Simulation summary

r²SCAN+rVV10 gives BaPdSb (P6̄m2, hexagonal) a calculated fundamental gap including spin–orbit effects of 0.00 eV. r2SCAN meta-GGA predicts that EuCuGa3 (I4mm) has a perceptual lightness L* of 80, a CIELAB a* (+ red, − green) of -1, a CIELAB b* of 5 and a C* (CIELAB color) of 5.